{"formula": "ScAl", "sg": "No. 221", "case": "Au in solid solution, element-rich limits at μi = μi(pure element) or where a vacancy formation energy reaches zero, other compounds neglected", "xc": "optB86b-vdW on r2SCAN geometries", "remark": "the same calculation in r2SCAN missed its lab check; this route is in doubt", "equilibrium activation energy of diffusion by Sc vacancies, from its most stable site (Sc-rich) [eV]": 3.92, "equilibrium activation energy of diffusion by Al vacancies, from its most stable site (Sc-rich) [eV]": 2.82, "equilibrium activation energy of diffusion by Sc vacancies, from its most stable site (Al-rich) [eV]": 1.26, "equilibrium activation energy of diffusion by Al vacancies, from its most stable site (Al-rich) [eV]": 3.97}